First-principles data

compound; symmetry; system; method; formation energy per atom [eV atom⁻¹]
LaBiS3; P2_1/c; -; r²SCAN; -1.40
ZnBi2; P4_12_12; -; r²SCAN; 0.10
(NO)(CO2)(BF4); Cm; -; r2SCAN+rVV10; -1.83
Cu2BeGeS4; I-42m; -; r²SCAN; -0.59
Mn2ZrAl; Fm-3m; -; r²SCAN; -0.21
KBa2V4Si2N11; P4bm; -; r²SCAN; -1.12
Ti2B2N; R-3m; -; r²SCAN; -1.38
NaYSnTe3; Imm2; -; r2SCAN+rVV10; -1.11
ordered SnTe0.5S0.5; Pmn2_1; -; r²SCAN; -0.34
Cs2Te2S; Cc; no spin; r2SCAN+rVV10; -0.96
LiAl3GeSb2; Imm2; -; r²SCAN; -0.28
ZnGa2GeN4; Pmn21; -; HSE; -0.41
Nd2BiO2; I4/mmm; -; r2SCAN+rVV10; -2.88
MnFe2Pt; P4/mmm; -; r²SCAN; -0.21
MgAs2Te2Se2; R-3m; -; vdW-DF-cx; -0.40
Lu5RhAu9; I4mm; -; r²SCAN; -0.87